DFT (r2SCAN) gives In₂SnBi₂ [C2/m, No. 12] (+0.5% biaxial strain in the (100) plane) a longest Sn bond length in the first coordination shell of 3.868 Å and an out-of-plane strain ε⊥ for the (100) orientation of -0.556 %.

DFT (r2SCAN) predicts that D019 WCo₃ [P6₃/mmc, No. 194] (-3% biaxial strain in the (10-10) plane) has a net magnetization of 0.32 μ_B/atom.